DFT results

Crystal, Case, Functional, Remark, Result
a shorted capacitor of tetragonal (P4mm) BaTiO3 (001) between SrO-ended SrRuO3(001) electrodes, "17 cation planes thick, ending in TiO2, at -3% biaxial strain, cubic perovskite SrRuO3 strained to fit the film, abrupt single-domain model, at the interface that the polarization points away from", r²SCAN+rVV10, not checked against measurements, areal density of Ti(film)–O(electrode) contacts 6.8 per nm²; length of the shortest contact between titanium in the film and oxygen in the electrode 2.13 Å; average length of interfacial contacts between Ti atoms of the film and O atoms of the electrode 2.13 Å; areal density of O(film)–Sr(electrode) contacts 27.0 per nm²; length of the shortest contact between oxygen in the film and strontium in the electrode 2.63 Å; average length of interfacial contacts between O atoms of the film and Sr atoms of the electrode 2.63 Å
a shorted capacitor of tetragonal (P4mm) BaTiO3 (001) between SrO-ended SrIrO3(001) electrodes, "17 cation planes thick, ending in TiO2, cubic perovskite SrIrO3 strained to fit the film, abrupt single-domain model, at the interface that the polarization points toward", r²SCAN+rVV10, not checked against measurements, areal density of Ti(film)–O(electrode) contacts 6.4 per nm²; length of the shortest contact between titanium in the film and oxygen in the electrode 1.83 Å; average length of interfacial contacts between Ti atoms of the film and O atoms of the electrode 1.83 Å; areal density of O(film)–Sr(electrode) contacts 25.4 per nm²; length of the shortest contact between oxygen in the film and strontium in the electrode 2.81 Å; average length of interfacial contacts between O atoms of the film and Sr atoms of the electrode 2.81 Å
P4mm PbTiO3(001) slab between two SrO-terminated SrRuO3(001) electrodes held at the same potential, "13 cation planes thick, ending in TiO2, cubic perovskite SrRuO3 strained to fit the film, abrupt single-domain model, polarity named as it started, at the interface that the polarization points away from", r²SCAN+rVV10, not checked against measurements; the film lost most of its polarization as it relaxed, areal density of Ti(film)–O(electrode) contacts 6.6 per nm²; length of the shortest contact between titanium in the film and oxygen in the electrode 2.00 Å; average length of interfacial contacts between Ti atoms of the film and O atoms of the electrode 2.00 Å; areal density of O(film)–Sr(electrode) contacts 26.6 per nm²; length of the shortest contact between oxygen in the film and strontium in the electrode 2.68 Å; average length of interfacial contacts between O atoms of the film and Sr atoms of the electrode 2.68 Å
short-circuited capacitor of tetragonal P4mm BaTiO3(001) with O-terminated RuO2(110) electrodes, "11 cation planes thick, ending in TiO2, rutile RuO2 strained to fit the film, abrupt single-domain model, at the interface that the polarization points away from", r²SCAN+rVV10, not checked against measurements, areal density of Ti(film)–O(electrode) contacts 5.1 per nm²; length of the shortest contact between titanium in the film and oxygen in the electrode 1.86 Å; average length of interfacial contacts between Ti atoms of the film and O atoms of the electrode 2.05 Å; areal density of O(film)–Ru(electrode) contacts 5.1 per nm²; length of the shortest contact between oxygen in the film and ruthenium in the electrode 1.94 Å; average length of interfacial contacts between O atoms of the film and Ru atoms of the electrode 1.97 Å
P4mm PbTiO3(001) slab between two SrO-terminated SrIrO3(001) electrodes held at the same potential, "17 cation planes thick, ending in TiO2, cubic perovskite SrIrO3 strained to fit the film, abrupt single-domain model, at the interface that the polarization points toward", r²SCAN+rVV10, not checked against measurements, areal density of Ti(film)–O(electrode) contacts 6.6 per nm²; length of the shortest contact between titanium in the film and oxygen in the electrode 1.81 Å; average length of interfacial contacts between Ti atoms of the film and O atoms of the electrode 1.81 Å; areal density of O(film)–Sr(electrode) contacts 26.6 per nm²; length of the shortest contact between oxygen in the film and strontium in the electrode 2.92 Å; average length of interfacial contacts between O atoms of the film and Sr atoms of the electrode 2.92 Å
P4mm PbTiO3(001) slab between two SrO-terminated SrNbO3(001) electrodes held at the same potential, "17 cation planes thick, ending in TiO2, cubic perovskite SrNbO3 strained to fit the film, abrupt single-domain model, at the interface that the polarization points toward", r²SCAN+rVV10, not checked against measurements, areal density of Ti(film)–O(electrode) contacts 6.6 per nm²; length of the shortest contact between titanium in the film and oxygen in the electrode 2.01 Å; average length of interfacial contacts between Ti atoms of the film and O atoms of the electrode 2.01 Å; areal density of O(film)–Sr(electrode) contacts 26.6 per nm²; length of the shortest contact between oxygen in the film and strontium in the electrode 2.65 Å; average length of interfacial contacts between O atoms of the film and Sr atoms of the electrode 2.65 Å